DFT results

According to PET-OMat-S (machine-learned potential), AgCu2Al (space group I-4m2) (remark: without LO-TO splitting) has a highest-frequency Γ mode without LO–TO splitting of 250 cm-1.

At the PBEsol level, Nb6Cu5Rh (space group C2/m) shows an electronic density of states near the Fermi level (within about 0.4 eV) of 0.747 states/eV per atom, a highest phonon frequency at q = 0 for the cell used in the calculation of 279.1 cm-1 and an energy relative to the composition-weighted average of NbRh and NbCu in their P2/m forms of -5.131 meV/atom.

At the WC level, double perovskite Ba2YSbO6 shows a volume per atom of 15.0 A^3/atom.

At the r²SCAN+D3(BJ) level, Y2Se3 (space group Fddd) shows a computed band gap of 1.67 eV.

At the r²SCAN level, SrGa2O4 (space group C2) shows a formation energy of -2.44 eV atom⁻¹.

At the MN12-SX level, Nb2MoO8 (space group P1) (+2.4% biaxial strain in the (001) plane) shows a computed band gap of 3.90 eV.

At the MACE-MPA-0 (machine-learned potential) level, InAsO4 (space group Cmcm) shows a bulk modulus B of 71 GPa.

At the PET-OMat-S (machine-learned potential) level, CsAlH2 (space group Cmcm) shows a G_Hill of 8.05 GPa, a VRH Young's modulus of 20.56 GPa, a Hill-averaged Poisson ratio of 0.278, a longitudinal wave velocity of the polycrystalline aggregate of 3.073 km s⁻¹, a shear sound speed (polycrystalline) of 1.705 km s⁻¹ and an elastic Debye temperature θ_D of 195.3 K.

At the HISS level, Na2GeBrCl3 (space group Amm2) shows an effective mass of electrons of 0.60 m_0.

At the WC level, NiAs-type AuSn (remark: without LO-TO splitting) shows a highest-frequency Γ mode without LO–TO splitting of 162 cm-1.

At the HSE06+D3 level, CdAt2 (space group R-3m) (2 GPa) shows a volume per atom of 35.9 A^3/atom.

Experimentally, ZnS (cubic, F-43m) at ambient pressure has a band gap of 3.68 eV (298 K). According to LDA, ZnS (space group P63mc) (2.5 GPa) has a computed lowest direct band-gap energy E_dir of 2.000 eV.

According to MACE-MPA-0 (machine-learned potential), NaCuC2 (space group P4/mmm) has a G_Hill of 22.21 GPa, a VRH Young's modulus of 56.55 GPa, an elastic stiffness c11 of 42.27 GPa, an elastic stiffness c12 of 7.38 GPa, an elastic stiffness c13 of 8.33 GPa and an elastic stiffness c33 of 398.5 GPa.

According to vdW-DF-cx, CsTl2NbSe4 (space group I-42m) (remark: doubtful) has an effective mass of electrons of 1.07 m_0.

When Ga0.5In0.5P (alloy, F-43m) is measured, the band gap is 1.9 eV (298 K, direct, random alloy (disordered Ga/In)). According to rVV10, CuAu-ordered InGaP2 (space group P-4m2) has a computed band gap of 0.52 eV.

At the PBEsol level, Cu2HgGeTe2SSe (space group Cm) shows an electronic density of states near the Fermi level (within about 0.2 eV) of 0.099 states/eV per atom.

At the PBEsol level, SrCu2SiAs (space group I4mm) shows an electronic density of states near the Fermi level (within about 0.2 eV) of 0.238 states/eV per atom, a G_Hill of 56.55 GPa, a VRH Young's modulus of 139.6 GPa, an elastic stiffness c11 of 166.8 GPa, an elastic stiffness c12 of 37.77 GPa and an elastic stiffness c13 of 56.10 GPa.

At the optPBE-vdW level, FrCdICl2 (space group P4/mmm) shows a harmonic average of the effective mass of holes over crystal directions of 0.781 m_0, a G_Hill of 12.74 GPa, a VRH Young's modulus of 33.01 GPa, a highest phonon frequency at q = 0 for the cell used in the calculation of 168.8 cm-1, a Hill-averaged Poisson ratio of 0.296 and a longitudinal wave velocity of the polycrystalline aggregate of 2.950 km s⁻¹.

According to r²SCAN+D3(BJ)-ATM, Fr2LuAgBr6 (space group Fm-3m) (under uniaxial strain of +1.5% in the [110] direction, other dimensions fixed) has a strain energy of 0.948 meV/atom and a σ_uniaxial (tensile > 0) of 0.571 GPa.

According to SCAN, CoZn2Al6 (space group P-62m) has an electronic density of states near the Fermi level (within about 0.2 eV) of 0.400 states/eV per atom.

At the r²SCAN+SOC level, PdNi2Al (space group P4/mmm) shows an electronic density of states near the Fermi level (within about 0.2 eV) of 0.625 states/eV per atom, a largest atomic spin magnetic moment of 0.425 Bohr magnetons and a maximum absolute site-resolved orbital moment m_orb of 0.027 Bohr magnetons.

According to rVV10, TlGaSSe (space group P63mc) has a min. optical phonon freq. at Γ (imag. as negative) of 15.89 cm-1.

According to mBJ, YAlO3 (space group R32) (remark: doubtful) has a harmonic average of the effective mass of holes over crystal directions of 1.911 m_0.

At the rVV10 level, ZrMoTe4 (space group Pmmn) shows a min. optical phonon freq. at Γ (imag. as negative) of 16.24 cm-1.